Computed values

Compound, Case, Functional, Remark, Result
Ir(CH2CHCH2)(CO)3(a) → Ir(CH2CHCH)(CO)3(a) + H(a) on the Ir(211) surface with a preadsorbed oxygen density of 7.7 atoms/nm², 1.82 nm² of surface per periodic cell, RPBE//rev-vdW-DF2, "an adsorbed state may be short-lived; it may split as it lands; a lower path, on which other bonds change too, may exist; the path may rise further; only an estimate, as no saddle converged; the reactant is unbound in this method, so this means little", activation barrier from the adsorbed reactant 1.07 eV
reaction Ti(N(CH3)2)2Cl2* → Ti(CH3NCH2)(N(CH3)2)Cl2* + H* on Si-terminated C49-TiSi2(021) (axes a < c < b), -, optB88-vdW//rev-vdW-DF2, "the same calculation in rev-vdW-DF2 missed its lab check; the barrier may be too low, as DFT didn't follow the whole path", activation barrier from the adsorbed reactant 0.82 eV; energy of the transition state relative to the gas-phase reactant -0.84 eV
conversion of adsorbed CH3CH(CH3)OH to adsorbed CH3CH(CH2)OH plus adsorbed hydrogen on Ru(0001) covered beforehand by 1.3 DMPD per nm², "1.59 nm² cell, dmpd: 2,4-dimethylpentadienyl", r2SCAN+rVV10//rev-vdW-DF2, the same calculation in rev-vdW-DF2 missed its lab check on clean surfaces' barriers, activation barrier from the adsorbed reactant 0.62 eV
the reaction SiHCl3* → SiHCl2* + Cl* on Si-terminated NbSi2(10-12) precovered with 5.2 I per nm², 1.53 nm² cell, RPBE//rev-vdW-DF2, "the surface itself rearranges; the reactant is unbound in this method, so this means little", activation barrier from the adsorbed reactant 2.19 eV
CH3N(CH3)CHCH2* dissociation to N(CH3)2* and CH2CH* on the mixed Ni/Si termination of NiSi(010) (b < a < c setting), -, optB88-vdW//rev-vdW-DF2, the same calculation in rev-vdW-DF2 missed its lab check, activation barrier from the adsorbed reactant 0.87 eV; energy of the transition state relative to the gas-phase reactant -1.16 eV
dissociation of adsorbed HCl into adsorbed Cl and H on the Al-terminated Al3Ta(110) surface precovered with 9.3 C per nm², 1.4 nm² of surface per periodic cell, rev-vdW-DF2, "this method missed its lab check on clean surfaces' barriers; the surface itself rearranges; an adsorbed state may be short-lived; the layer has a lower arrangement that the search missed; the barrier may be far too high, as the path may not begin at the reactant's lowest pose; the layer rearranges into a higher form than its reference, and a lower one may exist; the search may have missed a lower arrangement of the layer; may include a further rebuilding of the surface", activation barrier from the adsorbed reactant 0.50 eV
the reaction CH3CH2I* → C2H5* + I* on Rh(111) precovered with 1.9 acac per nm², "1.57 nm² cell, acac: acetylacetonate", optB88-vdW//rev-vdW-DF2, the same calculation in rev-vdW-DF2 missed its lab check on clean surfaces' barriers, activation barrier from the adsorbed reactant 0.46 eV; reverse activation barrier from the separately adsorbed products 1.87 eV
reaction HCOOH* → HCO* + OH* on Mo(110) precovered with 1.1 PhMe per nm², 1.75 nm² of surface per periodic cell, rev-vdW-DF2, this method missed its lab check on clean surfaces' barriers, activation barrier from the adsorbed reactant 0.32 eV; reverse activation barrier from the separately adsorbed products 1.78 eV